First-principles data

Na3ReO5 (space group P3121, trigonal) by r²SCAN => NLO coefficient d_powder 0.33 pm/V, largest nonlinear optical coefficient d with fundamental and second harmonic polarised in the same direction 0.48 pm/V, Miller's ratio 0.041 pm/V